gaseous RuCpH(CO)2⁺ (doublet, cation of: dicarbonyl(cyclopentadienyl)hydridoruthenium) was studied in ωB97X-D3(BJ), where its Cp(centroid)–Ru–H angle equals 106 °.